Crystal  Method  Average DOS within approximately ±0.4 eV of the Fermi level [states/eV per atom]  Spin polarisation near the Fermi level [%]  Largest atomic spin magnetic moment [Bohr magnetons]
full-Heusler FeCo2Ga  OFR2  0.371  15.91  2.780